Computed values

Compound; Case; Method; Remark; Result
aqueous cleavage of the Al-N bond of [Al(OH)3-NH2]⁻ (a cluster model of AlN in an alkali) by HF with H3O⁺; pathway with the new ligand coordinating to the metal first, 3 additional explicit waters, preformed etchant complex at 1 mol/L; ωB97M-V/C-PCM//B3LYP-D4; "this method missed its lab check; the metal has fewer neighbors than in many solids, so may react far more easily than its film; the metal may hold too few waters; ωB97M-V's barriers on metals are below measured ones"; "Gibbs energy barrier at 25 °C (largest rise from the reactants or any minimum reached first) 23.6 kJ/mol; log10 of the Eyring rate per bond in s⁻¹ (25 °C, 1 mol/L of preassociated etchant) 8.7"
the aqueous oxidation of the Si-H bond of Si(OSiH3)(SiH3)(OH)-H (a cluster model of silicon with oxygen) by peracetic acid; 3 further explicit waters, etchant at 1 mol/L, multistep oxidation; ωB97M-V/C-PCM//B3LYP-D4; this method missed its lab check; "Gibbs energy barrier at 25 °C (largest rise from the reactants or any minimum reached first) 101.0 kJ/mol; log10 of the Eyring rate per bond in s⁻¹ (25 °C, 1 mol/L of etchant) -4.9"
reaction of Si(NH2)3-NH2 (Si3N4 cluster model) with two HF in water to break the Si–N bond; microsolvated by 3 additional H2O, c(preassociated etchant) = 1 mol/L, competing associative path, not the lowest path found; PBE0-D3(BJ)/SMD//B3LYP-D4; "this method missed its lab check; ωB97M-V's Si-N barriers are far below those from measured etch rates"; Gibbs energy barrier at 25 °C (largest rise from the reactants or any minimum reached first) 42.2 kJ/mol
aqueous cleavage of the Si-O bond of Si(OPO(OH)2)(OSiH3)2-OSiH3 (a cluster model of SiO2) by water; extra explicit H2O: 3, medium: pure water, mechanism: associative; LC-ωPBE-D3(BJ)/SMD//B3LYP-D4; this method missed its lab check; "Gibbs energy barrier at 25 °C (largest rise from the reactants or any minimum reached first) 63.7 kJ/mol; log10 of the Eyring rate per bond in s⁻¹ (25 °C, in pure water) 1.6"
B-O bond cleavage in [BF2(OH)-OH]⁻ by HF in aqueous solution; 3 extra explicit H2O, [etchant] = 1 M, direct, adduct-free alternative to the lowest pathway found; ωB97M-V/SMD//B3LYP-D4; this method missed its lab check; Gibbs energy barrier at 25 °C (largest rise from the reactants or any minimum reached first) 69.3 kJ/mol
cleavage of the Si–Si bond in the Si cluster model Si(SiH3)(OH)F-SiH3 by aqueous F⁻; 1 M etchant, 3 more waters treated explicitly, associative channel, distinct from the lowest-lying path found; LC-ωPBE-D3(BJ)/SMD//B3LYP-D4; this method missed its lab check; Gibbs energy barrier at 25 °C (largest rise from the reactants or any minimum reached first) 68.5 kJ/mol
aqueous SiF3-OSi(OH)F2 + F⁻ reaction (Si–O cleavage, SiO2 cluster model); 1 M etchant, 3 more waters treated explicitly, associative channel, distinct from the lowest-lying path found; PBE0-D3(BJ)/SMD//B3LYP-D4; "this method missed its lab check; rough, as a constrained structure stands in for a saddle; the vibrations don't confirm a saddle"; Gibbs energy barrier at 25 °C (largest rise from the reactants or any minimum reached first) 48.3 kJ/mol
reaction of PO(OH)2-OPO(OH)2 (phosphosilicate glass model cluster) with liquid water to break the P–O bond; 3 further explicit waters, in pure water, an alternative to the lowest path found, dissociative path; ωB97M-V/C-PCM//B3LYP-D4; "this method missed its lab check; rough, as a constrained structure stands in for a saddle"; Gibbs energy barrier at 25 °C (largest rise from the reactants or any minimum reached first) 131.7 kJ/mol